Simulation summary

formula  symmetry  case  theory  result
cubic AgSnBi  F-43m  Mg-on-Ag substitution (Mg_Ag), 1 in 8  TM  electronic density of states near the Fermi level (within about 0.4 eV) 0.380 states/eV per atom
MnFe6Ga  P-6m2  -  r2SCAN  electronic density of states near the Fermi level (within about 0.4 eV) 0.747 states/eV per atom; DOS spin polarization near E_F -52.46 %; largest atomic spin magnetic moment 3.434 Bohr magnetons
Co2FeSi  Fm-3m  Ir substituting for Co, 1 in 16  OFR2  electronic density of states near the Fermi level (within about 0.4 eV) 0.880 states/eV per atom; DOS spin polarization near E_F -63.60 %; total spin magnetic moment of the cell 45.12 Bohr magnetons; largest atomic spin magnetic moment 2.916 Bohr magnetons
Heusler TiPd2Al  Fm-3m  -  r2SCAN  electronic density of states near the Fermi level (within about 0.4 eV) 0.706 states/eV per atom
triclinic Nb10Ga3Sn3  P1  neutral H interstitial defect (H_i), 32-atom cell  PBEsol  electronic density of states near the Fermi level (within about 0.4 eV) 0.605 states/eV per atom
rhombohedral Hf2Ta3V2C7  R3m  P-on-C substitution (P_C) (site 3 of 7), 14.3% P  PBEsol  electronic density of states near the Fermi level (within about 0.4 eV) 0.450 states/eV per atom
hexagonal CaLaRh4In2  P-6m2  neutral Ca vacancy (V_Ca), 32-atom cell  r2SCAN  electronic density of states near the Fermi level (within about 0.4 eV) 0.723 states/eV per atom
Hf3Nb3TiC7  Cm  -  PBEsol  electronic density of states near the Fermi level (within about 0.4 eV) 0.263 states/eV per atom